Computed values

DFT-PBEsol run on Zr₂Ni₂Au in P4/mbm finished: density of states within about 0.4 eV of the Fermi level = 0.689 states/eV per atom
PET-OMat-S (machine-learned potential) run on MgAl₂GeN₄ in I4̄2m, (100) surface plane, 9.0 Å film finished: surface energy = 3.33 J/m²
PET-MAD-S 1.6 (machine-learned potential) run on K₂NaCdF₆ in I4/m (remark: without LO-TO splitting) finished: highest zone-center phonon = 457 cm⁻¹
DFT-r2SCAN run on Sc₂InSe in P6₃/mmc, substitutional Fe impurity at the In site, 1 in 8 finished: lattice constant a = 3.687 Å, lattice constant c = 15.12 Å, mean distance from the doped site to its 6 nearest neighbours = 2.816 Å, change in volume per atom = -1.167 %
DFT-PBEsol run on La₃Pd₆Zn₂Al, (101̄0)-cut slab, about 10 Å thick (on the ordered crystal's own axes), with Sc for the outermost La (remark: doubtful: the cells may differ in a second way, such as a distortion that only some of them made, so their differences needn't come from the stated change) finished: density of states within about 0.2 eV of the Fermi level = 0.488 states/eV per atom
optB86b-vdW run on Ti₃WAl₂C₂ in P3m1, substitutional Ag impurity at the Ti site (site 2 of 3), 1 in 12 (remark: doubtful: it includes the strain energy of another functional's geometry) finished: substitution energy = 3.95 eV
PET-OMat-S (machine-learned potential) run on Cd₄HgSSe₄ in Imm2 finished: bulk modulus = 45 GPa
revTPSS run on CaFeRuSiP in Imm2 finished: theoretical band gap = 0.00 eV
DFT-HSE06 run on FeCo₅Al₄ in P4/mmm finished: theoretical band gap = 0.00 eV
PET-OMAD-S (machine-learned potential) run on Cu2AlBS4 in C2 finished: volume = 15.8 Å³ per atom
PBEsol+SOC run on Cu₂MoCl₆ in R3̄ finished: magnetic moment = 0.22 μB per atom
DFT-HSE06 run on YPdGa in Pnma, (001) surface, 7.5 Å film finished: theoretical band gap = 0.00 eV
DFT-r2SCAN run on Y₃Rh₂AuIn₃ in P31m, neutral antisite Au on the Rh sublattice, 27-atom cell finished: density of states within about 0.4 eV of the Fermi level = 0.588 states/eV per atom
DFT-r2SCAN run on Si₃C in P6̄m2, substitutional P impurity at the C site, 1 in 8 finished: density of states within about 0.4 eV of the Fermi level = 0.125 states/eV per atom
MACE-MPA-0+D3(BJ) (machine-learned potential) run on Al7P4Sb3 in R3, neutral Al vacancy (site 1 of 3), 42-atom cell, from the pure elements finished: formation energy = 2.96 eV
TASK run on RbMgIrCl₆ in P312 (remark: doubtful) finished: electron effective mass = 7.34 electron masses
PET-OMat-S+D3(BJ) (machine-learned potential) run on In₄PAsSb₂ in I4̄2m, neutral vacant As site, 32-atom cell, from the pure elements finished: formation energy = 2.01 eV
DFT-r2SCAN run on NiGeO₃ in R3̄, (0001) surface plane, 4.5 Å film finished: ionization energy = 5.65 eV
optB88-vdW run on KHgSe, (001)-cut slab, about 7 Å thick (on the ordered crystal's own axes), with Tl for the outermost K finished: electron affinity = 3.59 eV
r2SCAN+SOC run on Ba₂Pt₃Ga in Pmm2, neutral vacant Ba site (next to 4 Ga and 8 Pt), 24-atom cell finished: density of states within about 0.4 eV of the Fermi level = 0.498 states/eV per atom
SevenNet-0 (machine-learned potential) run on Y3Ag3Ga8 in C2/m, Ti substituting for Y (17-fold site), 1 in 6 finished: substitution energy = 1.49 eV
DD-r2SCANH run on B6PAs3Sb2 in P3m1, neutral O interstitial, 48-atom cell finished: theoretical widest gap near the Fermi level = 0.660 eV, theoretical gap between filled and empty levels = 0.660 eV
DFT-HSE06 run on MoMn₂B₄ in Immm, (100) surface plane, 7.5 Å film (remark: doubtful) finished: work function = 4.87 eV
PBEsol+DMFT run on FeCoNi₃ in Cm finished: largest lasting moment of a d shell in the paramagnet = 2.346 μB, largest instantaneous moment of a d shell = 2.648 μB